Calculated properties

When Ga8Cu4Y in C2/m, no. 12 is calculated with HSE03, the density of states within about 0.4 eV of the Fermi energy is 0.254 states/eV per atom. When CdI2-type palladium ditelluride is calculated with LDA (VWN), the density of states within about 0.4 eV of the Fermi energy is 0.502 states/eV per atom.